First-principles data

With DFT (r2SCAN), we obtain for Sr4IrGe (C2/c) a Sr–Ir nearest-neighbor distance of 3.07 angstrom and a Sr–Ge nearest-neighbor distance of 3.28 angstrom.
Calculations on Ba2LaRuO6 (C2/m, monoclinic) with DFT (r2SCAN) yield a Ru–O nearest-neighbor distance of 1.96 angstrom, a La–O nearest-neighbor distance of 2.35 angstrom and a Ba–O nearest-neighbor distance of 2.76 angstrom.